Simulation summary

HSE06 hybrid DFT gives a hexagonal AuNiMn4N2(11-20) slab in P-6m2 (d_slab = 7.0 Å) a magnetic moment of 1.9 μB/atom.
PBEsol+SOC gives the (010) surface of MnZnF4 in P21/c (4.8 Å film) (remark: not the ground state) a magnetic moment of 0.8 μB/atom.